Simulation summary

Compound  Symmetry  Functional  Remark  Heat of formation [eV/atom]
Nb2Ni  P4/nmm  optB86b-vdW  doubtful: it includes the strain energy of another functional's geometry  -0.10